Computed values

crystal	space group	theory	result
Mo5N6	P63/mcm	r²SCAN	density 8.16 g/cm³; cohesive energy 5.64 eV/atom; states at Fermi level 0.05 per eV per atom
YNi2P2	I4/mmm	r²SCAN	density 6.40 g/cm³; energy above competing phases -9 meV/atom; cohesive energy 5.13 eV/atom; states at Fermi level 0.30 per eV per atom